{"compound": "monoclinic ZnSb2", "space_group": "#15", "method": "Boltzmann equation in r²SCAN", "remark": "without scattering by electrons", "κ_ph anisotropy ratio (max/min, 300 K, r2SCAN-BTE)": 1.13, "smallest principal value of the lattice thermal conductivity tensor at 300 K from the Boltzmann transport equation with r²SCAN [W/m·K]": 8.53, "BTE-calculated mean phonon thermal conductivity κ_ph at 300 K using the r²SCAN functional [W/m·K]": 9.12}